{"compound": "TiHfSi2(010) slab", "space_group": "P21/m", "system": "3.7 Å thick film", "method": "PBEsol", "density of states within about 0.2 eV of the Fermi level [states/eV per atom]": 0.717}
{"compound": "Hg2LaMg", "space_group": "Fm-3m", "method": "PBE", "density of states within about 0.2 eV of the Fermi level [states/eV per atom]": 0.496, "mean Fermi velocity [10⁵ m/s]": 7.150}
{"compound": "PdNiSi2", "space_group": "Pmc21", "system": "(010) surface, 11.9 Å film", "method": "r2SCAN", "density of states within about 0.2 eV of the Fermi level [states/eV per atom]": 0.432}
{"compound": "TaHfSe4", "space_group": "P2/m", "method": "vdW-DF-cx", "density of states within about 0.2 eV of the Fermi level [states/eV per atom]": 0.372}
{"compound": "TiHfGeSi3(100) slab", "space_group": "C2", "system": "6.5 Å thick film", "method": "PBEsol", "density of states within about 0.2 eV of the Fermi level [states/eV per atom]": 0.590}
{"compound": "InNi2La2(100) slab", "space_group": "P4/mbm", "system": "11.3 Å thick film", "method": "PBEsol", "density of states within about 0.2 eV of the Fermi level [states/eV per atom]": 0.776}
{"compound": "NbWGe2Si2", "space_group": "Amm2", "system": "(010) surface, 7.0 Å film", "method": "PBEsol", "density of states within about 0.2 eV of the Fermi level [states/eV per atom]": 0.699}
{"compound": "Co2YGe2", "space_group": "I4/mmm", "method": "PBEsol", "density of states within about 0.2 eV of the Fermi level [states/eV per atom]": 0.623}
{"compound": "millerite (NiS)", "system": "(11-20) face, 9.4 Å thick film", "method": "PBEsol", "remark": "doubtful", "density of states within about 0.2 eV of the Fermi level [states/eV per atom]": 0.467}
{"compound": "Mo2W3", "system": "slab cut parallel to the (100) plane, ≈13-Å-thick layer, film plane {211} in the underlying cubic frame, outermost W exchanged for Ta", "method": "PBE", "density of states within about 0.2 eV of the Fermi level [states/eV per atom]": 0.727}
{"compound": "MoW5(010) slab", "space_group": "Cmmm", "system": "6.7 Å thick film", "method": "PBEsol", "density of states within about 0.2 eV of the Fermi level [states/eV per atom]": 0.935}
{"compound": "FeN", "system": "slab cut parallel to the (110) plane, ~9 Å thick, outermost Fe replaced by Ni", "method": "PBE", "density of states within about 0.2 eV of the Fermi level [states/eV per atom]": 0.709}